Simulation summary

At the rev-vdW-DF2//r²SCAN+rVV10 level, the reaction Ni(OCH3)2* → Ni vacancy + Ni(OCH3)2(g) at a top Ni atom (originally bonded to 5 F) on NiF2 surface with (110) orientation (periodic surface cell, 1.20 nm² in area) (remark: not checked against measurements) shows an energy required for desorption of the etch product of 4.22 eV.
At the ωB97M-V//r²SCAN+rVV10 level, the reaction Hf(THF)2* + 4 F* → Hf vacancy + HfF4(THF)2(g) at a top Hf atom (originally bonded to 6 F; already out on the surface, 6.3 Å from its lattice site) on HfO2(-111) (monoclinic, fluorinated surface, 18.3 F/nm²) (rebuilt surface geometry, in-plane cell area 1.31 nm²) (remark: not checked against measurements; the surface has many rebuilt forms, and lower ones may exist; the surface is metastable, as it has a lower form) shows an energy required for desorption of the etch product of 4.05 eV.
At the HSE06-D3(BJ)//r²SCAN+rVV10 level, the reaction Ga(OCH3)3* → Ga vacancy + Ga(OCH3)3(g) at a top Ga atom (originally bonded to 6 F) on hexacoordinate site on the (01-12) face of GaF3 (periodic surface cell, 2.01 nm² in area) (remark: not checked against measurements; a state may be metastable) shows an energy required for desorption of the etch product of 4.74 eV.
At the ωB97M-V//r²SCAN+rVV10 level, the reaction In(N2H4)2* + 3 F* → In vacancy + InF3(N2H4)2(g) at a top In atom (originally bonded to 6 F) on InF3 surface with (01-12) orientation (periodic surface cell, 1.17 nm² in area) (remark: not checked against measurements; a state may be metastable) shows an energy required for desorption of the etch product of 4.84 eV.